Experimentally, ZnIn2S4 (phase not stated) has an optical gap of 2.47 eV (powder, direct Tauc plot, sample DI-120 prepared at 120 C, diffuse reflectance). According to HSE06, hexagonal zinc indium sulfide (space group P3m1, no. 156) has a calculated E_gap of 1.07 eV.

At the r2SCAN level, K2RuS2 (space group Immm) shows a calculated E_gap of 0.32 eV.

According to r2SCAN, Cu₃Pt₂Pd₄Mg₃ (space group P-4m2, no. 115) has a calculated E_gap of 0.00 eV.

According to HSE06, La3Bi5O8Te4 (space group P4mm) has a calculated E_gap of 0.45 eV.

According to HSE06, SbTe4SI3 (space group P21/m) has a calculated E_gap of 1.23 eV.

At the r2SCAN+U level, Mn₃Rb₂F₁₂ (space group R-3m, no. 166) shows a calculated E_gap of 1.79 eV.

At the HSE06 level, cubic perovskite rubidium magnesium fluoride (space group Pm-3m, no. 221) shows a calculated E_gap of 9.65 eV.

As measured, Sn2Rh (C16, I4/mcm) has a band gap of 0 eV (a metal, no gap). At the r2SCAN level, Sn₂Rh (space group Fm-3m, no. 225) shows a calculated E_gap of 0.00 eV.